Simulation summary

crystal & symmetry & system & functional & remark & result \\
\hline
B2 ScRu & Pm-3m & - & Meep, on r2SCAN & - & extinction ratio of the wire-grid polariser at a wavelength of 365 nm 42.0 dB; transmittance of the wire-grid polariser at a wavelength of 365 nm 61 % \\
galena (lead sulfide) & - & gap: HSE06, wavelength: 365, period: 50, width: 15, height: 150 & Meep, on r2SCAN with the gap of HSE06 & - & extinction ratio of the wire-grid polariser at a wavelength of 365 nm 47.3 dB; transmittance of the wire-grid polariser at a wavelength of 365 nm 78 % \\
CoPt2RhO5 & Imm2 & gap: HSE06, wavelength: 365, period: 100, width: 30, height: 150 & Meep, on r2SCAN+U & - & extinction ratio of the wire-grid polariser at a wavelength of 365 nm 11.8 dB; transmittance of the wire-grid polariser at a wavelength of 365 nm 68 % \\
LaRu$_2$IrB$_2$ & Cmmm & - & Meep, on r2SCAN & - & extinction ratio of the wire-grid polariser at a wavelength of 365 nm 39.4 dB; transmittance of the wire-grid polariser at a wavelength of 365 nm 63 % \\
Ca$_5$Al$_2$Sb$_6$ & Pbam & gap: HSE06, wavelength: 365, period: 100, width: 30, height: 200 & Meep, on r2SCAN with the gap of HSE06 & a lower bound & extinction ratio of the wire-grid polariser at a wavelength of 365 nm 66.9 dB \\
RhVO4 & P21212 & - & Meep, on r2SCAN+U with the gap of HSE06 & - & extinction ratio of the wire-grid polariser at a wavelength of 365 nm 19.7 dB; transmittance of the wire-grid polariser at a wavelength of 365 nm 67 % \\
TiW8Bi & P4/nmm & - & Meep, on r2SCAN & - & extinction ratio of the wire-grid polariser at a wavelength of 365 nm 39.3 dB; transmittance of the wire-grid polariser at a wavelength of 365 nm 64 % \\
Zr$_6$ReOs$_2$ & I4/mcm & - & Meep, on r2SCAN & - & extinction ratio of the wire-grid polariser at a wavelength of 365 nm 35.0 dB; transmittance of the wire-grid polariser at a wavelength of 365 nm 65 % \\